Task: estimate the r²SCAN on r²SCAN+rVV10 geometries result for a surface Si atom (bonded to 3 O, and to N of the adsorbate; 0.9 Å below the adsorbate-free surface's top heavy atom) beside reacted Zr(NEtMe)4 (split into C9H24N3Zr (on O and Si) and C3H8N (on Si)) on dried amorphous SiO2, with strained, exposed Si and 1.4 free OH per nm² (coverage 0.69 per nm²) (remark: one small patch, and a learned potential made the glass; the surface is metastable, as it has a lower form; other products may be lower).
Answer: Bader charge of Si (ground state) 3.17 e and Bader charge of Si (with the core hole, counting its charge) 3.33 e

Task: estimate the r²SCAN on r²SCAN+rVV10 geometries result for a surface Si atom (bonded to H and 2 Si, and to C of the adsorbate; 1.4 Å below the adsorbate-free surface's top heavy atom) beside reacted HCOOH (inserted into a surface Si-Si bond) on OH/H-terminated Si(100)-(2×1) (one of each per dimer, all OH on the same side of the dimer row) (coverage = 0.85/nm2) (remark: other products may be lower).
Answer: Bader charge of Si (ground state) 1.25 e and Bader charge of Si (with the core hole, counting its charge) -0.01 e